We ran r2SCAN meta-GGA on Y3ScO6 in Ia-3 and found that its incompressibility is 154 GPa.
We ran r2SCAN meta-GGA on a (103) slab of barium beryllium nitride BaBe2N2 in I4/mcm and found that its surface energy γ is 1.0 J/m^2.
We ran r2SCAN meta-GGA on CuGeAsSe in R3m and found that its elastic shear modulus is 32 GPa and its elastic modulus is 83 GPa.
When the titanium chromium antimonide Ti10CrSb5 in I422 is calculated with r2SCAN meta-GGA, the net magnetic moment μ is 0.0 Bohr magnetons per atom.